{"formula": "reaction Ni(CH2CCH2)(Cp)* → Ni(Cp)* + CH2CCH2* on Si-terminated NiSi2(111)", "xc": "harmonic transition-state theory on RPBE//rev-vdW-DF2", "remark": "the barrier may be far too high, as the path may not begin at the reactant's lowest pose", "log10 k_fwd (s⁻¹) at 200 °C": 6.8, "log10 k_fwd (s⁻¹) at 300 °C": 8.0, "log10 k_fwd (s⁻¹) at 400 °C": 8.8, "log10 of the reverse rate coefficient in s⁻¹ per surface site at 300 °C, for unit coverages of the reacting species": 2.5}
{"formula": "the reaction Ru(MeCp)* → Ru* + (MeCp)* on Ru(0001)", "xc": "harmonic transition-state theory on r²SCAN+rVV10//rev-vdW-DF2", "remark": "the same calculation in rev-vdW-DF2 missed its lab check on barriers; DFT didn't follow the whole path", "log10 k_fwd (s⁻¹) at 200 °C": 4.3, "log10 k_fwd (s⁻¹) at 300 °C": 5.6, "log10 k_fwd (s⁻¹) at 400 °C": 6.5, "log10 of the reverse rate coefficient in s⁻¹ per surface site at 300 °C, for unit coverages of the reacting species": 6.0}
{"formula": "protonation of adsorbed acac by CH3OH* to form Hacac* and CH3O* on Rh(111)", "case": "Hacac: acetylacetone (enol), acac: acetylacetonate", "xc": "harmonic transition-state theory on RPBE//rev-vdW-DF2", "remark": "a lower minimum lies just before the saddle", "log10 of the forward rate coefficient in s⁻¹ per surface site at 200 °C, for unit coverages of the reactants": 6.9, "log10 of the forward rate coefficient in s⁻¹ per surface site at 300 °C, for unit coverages of the reactants": 7.6, "log10 of the forward rate coefficient in s⁻¹ per surface site at 400 °C, for unit coverages of the reactants": 8.1}
{"formula": "reaction Co(iPr-amd)2* → Co(CH3CH(CH2)NC(CH3)NCH(CH3)CH3)(iPr-amd)* + H* on Co/Si-terminated CoSi(100)", "case": "iPr-amd: N,N'-diisopropylacetamidinate", "xc": "harmonic transition-state theory on r²SCAN+rVV10//rev-vdW-DF2", "remark": "the same calculation in rev-vdW-DF2 missed its lab check on barriers; the energy of spin polarization is rev-vdW-DF2's; close to its periodic image, so may depend on the cell's size; may be bound too weakly, as this method favours another spin; the barrier may be too low, as DFT didn't follow the whole path; the slab's lower magnetic state isn't used", "log10 k_fwd (s⁻¹) at 200 °C": 8.0, "log10 k_fwd (s⁻¹) at 300 °C": 8.8, "log10 k_fwd (s⁻¹) at 400 °C": 9.3}
{"formula": "surface reaction MoO2(NH2)Br(ads) → MoO2(HBr)(NH)(ads) on Mo/N-terminated β-Mo2N(001)", "xc": "harmonic transition-state theory on r²SCAN+rVV10//rev-vdW-DF2", "remark": "the same calculation in rev-vdW-DF2 missed its lab check on barriers; the program warned about an electronic state; only an estimate, as no saddle converged", "log10 k_fwd (s⁻¹) at 200 °C": -15.3, "log10 k_fwd (s⁻¹) at 300 °C": -10.0, "log10 k_fwd (s⁻¹) at 400 °C": -6.2, "300 °C reverse rate constant, log10(k/s⁻¹)": 13.1}
{"formula": "the reaction SiHI2* → SiHI* + I* on Si-terminated MnP-type RhSi(011) (axes b < a < c)", "xc": "harmonic transition-state theory on optB88-vdW//rev-vdW-DF2", "remark": "the same calculation in rev-vdW-DF2 missed its lab check on barriers", "log10 k_fwd (s⁻¹) at 200 °C": 12.5, "log10 k_fwd (s⁻¹) at 300 °C": 12.6, "log10 k_fwd (s⁻¹) at 400 °C": 12.6, "log10 of the reverse rate coefficient in s⁻¹ per surface site at 300 °C, for unit coverages of the reacting species": 9.8}
{"formula": "MoH* → Mo* + H* on Mo(321)", "xc": "harmonic transition-state theory on r²SCAN+rVV10//rev-vdW-DF2", "remark": "the same calculation in rev-vdW-DF2 missed its lab check on barriers", "log10 k_fwd (s⁻¹) at 200 °C": 11.5, "log10 k_fwd (s⁻¹) at 300 °C": 11.8, "log10 k_fwd (s⁻¹) at 400 °C": 12.0, "log10 of the reverse rate coefficient in s⁻¹ per surface site at 300 °C, for unit coverages of the reacting species": 11.1}
{"formula": "dissociation of adsorbed COH into adsorbed CO and adsorbed H on the Si-terminated (021) surface of C49-TiSi2 (indexed with a < c < b)", "xc": "harmonic transition-state theory on r²SCAN+rVV10//rev-vdW-DF2", "remark": "the same calculation in rev-vdW-DF2 missed its lab check on barriers", "log10 k_fwd (s⁻¹) at 200 °C": 5.5, "log10 k_fwd (s⁻¹) at 300 °C": 6.7, "log10 k_fwd (s⁻¹) at 400 °C": 7.5, "log10 of the reverse rate coefficient in s⁻¹ per surface site at 300 °C, for unit coverages of the reacting species": 0.2}
{"formula": "the reaction SiHN(C(CH3)(NCH3))(CH3)* → SiN(C(CH3)(NCH3))(CH3)* + H* on Ni-terminated δ-Ni2Si(100) (axes b < a < c)", "xc": "harmonic transition-state theory on rev-vdW-DF2", "remark": "this method missed its lab check on barriers; the surface itself rearranges", "log10 k_fwd (s⁻¹) at 200 °C": 12.5, "log10 k_fwd (s⁻¹) at 300 °C": 12.7, "log10 k_fwd (s⁻¹) at 400 °C": 12.9, "log10 of the reverse rate coefficient in s⁻¹ per surface site at 300 °C, for unit coverages of the reacting species": 12.4}
{"formula": "*CH2CC → *CHCC + *H on the Al/Ir-terminated IrAl(110) facet", "xc": "harmonic transition-state theory on optB88-vdW//rev-vdW-DF2", "remark": "the same calculation in rev-vdW-DF2 missed its lab check on barriers", "log10 k_fwd (s⁻¹) at 200 °C": 1.2, "log10 k_fwd (s⁻¹) at 300 °C": 3.3, "log10 k_fwd (s⁻¹) at 400 °C": 4.8, "log10 of the reverse rate coefficient in s⁻¹ per surface site at 300 °C, for unit coverages of the reacting species": 6.7}
{"formula": "SiI3CH3* → CH3* + SiI3* on Si-terminated tetragonal MoSi2(112)", "xc": "harmonic transition-state theory on optB88-vdW//rev-vdW-DF2", "remark": "the same calculation in rev-vdW-DF2 missed its lab check on barriers; the surface itself rearranges; only an estimate, as no saddle converged; further bonds break past the saddle", "log10 k_fwd (s⁻¹) at 200 °C": 9.7, "log10 k_fwd (s⁻¹) at 300 °C": 10.3, "log10 k_fwd (s⁻¹) at 400 °C": 10.7, "log10 of the reverse rate coefficient in s⁻¹ per surface site at 300 °C, for unit coverages of the reacting species": -0.8, "log₁₀ of the surface reaction probability per collision from the gas phase at 300 °C": -0.2}
{"formula": "SiH2I2(a) → SiH2I(a) + I(a) on the (110) face of CsCl-prototype RuSi terminated by both Ru and Si", "xc": "harmonic transition-state theory on r²SCAN+rVV10//rev-vdW-DF2", "remark": "the same calculation in rev-vdW-DF2 missed its lab check on barriers; it probably has a faster way to split; only an estimate, as no saddle converged", "log10 k_fwd (s⁻¹) at 200 °C": 11.1, "log10 k_fwd (s⁻¹) at 300 °C": 11.4, "log10 k_fwd (s⁻¹) at 400 °C": 11.6, "log10 of the reverse rate coefficient in s⁻¹ per surface site at 300 °C, for unit coverages of the reacting species": 6.1, "log₁₀ of the surface reaction probability per collision from the gas phase at 300 °C": 0.0}
{"formula": "dissociation of Ta(CH3CH(CH2)CH3)Br4* into Ta(CH3C(CH2)CH3)Br4* and H* on Al-terminated Al3Ta(110)", "xc": "harmonic transition-state theory on rev-vdW-DF2", "remark": "this method missed its lab check on barriers; the barrier may be too low, as DFT didn't follow the whole path", "log10 k_fwd (s⁻¹) at 200 °C": 1.3, "log10 k_fwd (s⁻¹) at 300 °C": 3.6, "log10 k_fwd (s⁻¹) at 400 °C": 5.1, "log10 of the reverse rate coefficient in s⁻¹ per surface site at 300 °C, for unit coverages of the reacting species": 6.7}
{"formula": "dissociation of adsorbed P2 into 2 adsorbed P atoms on Al/Sc-terminated Al3Sc(111)", "xc": "harmonic transition-state theory on RPBE//rev-vdW-DF2", "log10 k_fwd (s⁻¹) at 200 °C": 7.8, "log10 k_fwd (s⁻¹) at 300 °C": 8.6, "log10 k_fwd (s⁻¹) at 400 °C": 9.2, "log10 of the reverse rate coefficient in s⁻¹ per surface site at 300 °C, for unit coverages of the reacting species": 3.9}
{"formula": "the reaction TiHBr3* + H* → TiBr3* + H2* on Al-terminated γ-TiAl(110)", "xc": "harmonic transition-state theory on optB88-vdW//rev-vdW-DF2", "remark": "the same calculation in rev-vdW-DF2 missed its lab check on barriers; the saddle is only one stage's, and another may be higher; a lower path, on which other bonds change too, may exist; DFT didn't follow the whole path", "log10 of the forward rate coefficient in s⁻¹ per surface site at 200 °C, for unit coverages of the reactants": -2.0, "log10 of the forward rate coefficient in s⁻¹ per surface site at 300 °C, for unit coverages of the reactants": 0.7, "log10 of the forward rate coefficient in s⁻¹ per surface site at 400 °C, for unit coverages of the reactants": 2.6, "log10 of the reverse rate coefficient in s⁻¹ per surface site at 300 °C, for unit coverages of the reacting species": 5.8}
{"formula": "the reaction ZnBr* + H* → Zn* + HBr* on W(110)", "xc": "harmonic transition-state theory on RPBE//rev-vdW-DF2", "remark": "a lower path, on which other bonds change too, may exist; no saddle, and the path may rise further", "log10 of the forward rate coefficient in s⁻¹ per surface site at 200 °C, for unit coverages of the reactants": -6.3, "log10 of the forward rate coefficient in s⁻¹ per surface site at 300 °C, for unit coverages of the reactants": -2.6, "log10 of the forward rate coefficient in s⁻¹ per surface site at 400 °C, for unit coverages of the reactants": 0.0, "log10 of the reverse rate coefficient in s⁻¹ per surface site at 300 °C, for unit coverages of the reacting species": 13.1}